Calculated properties

Calculations on Mg<sub>6</sub>SeTe<sub>5</sub> (No. 65) (+1.6% (001) biaxial strain) with HSE06@PBE yield a calculated electronic band gap of 1.12 eV.